crystal; symmetry; case; theory; remark; lowest optical phonon at the zone centre (negative if imaginary) [cm⁻¹]
GaAl4P5; Imm2; -; GFN1-xTB (tight binding); -; 82.04
Sc3InAl2N6; P4mm; +0.8% equibiaxial strain in (001); DFT (PBE); -; -140.6
KMgScN2; P-4m2; +2.4% uniaxial strain parallel to [001]; DFT (r2SCAN); -; 50.10
GeBi2S2Te2; -; nanosheet, uniaxial strain of +0.8% in the sheet plane, transverse to the shortest primitive vector; DFT (PBEsol); -; 36.90
LiInO2; P4/mmm; -; DFT (PBEsol); -; -406.5
Mg6BSi2; P-62m; -; SevenNet-l3i5 (machine-learned potential); -; 130.5
KLaZr2O6; Pmm2; -; SevenNet-l3i5 (machine-learned potential); -; 44.03
RuIr3Sn4; R3; -; PET-OMat-S (machine-learned potential); -; 70.21
SrTl; Pm-3m; +2.4% equibiaxial strain in (001); PW91; -; 81.04
KRbAu2; Fm-3m; -; DFT (PBE); -; 30.29
AgCuCl2; P3m1; +2.4% equibiaxial strain in (0001); AM05; -; 20.16
WMoO6; P4/n; -; PET-MAD-S 1.6 (machine-learned potential); -; -143.8
CsAuF2; R-3m; -; PET-MAD-S 1.6 (machine-learned potential); -; -139.7
Na4AuTl3; P-4m2; -; DFT (PBEsol); doubtful: it relaxed to a cell whose proportions differ from the given one's by over 8%; 30.32
HgMnSeTe; P3m1; -; PW91+U; -; 27.47
LiRh4Au2Cd; Pmmm; -; PET-OMat-S (machine-learned potential); -; 49.88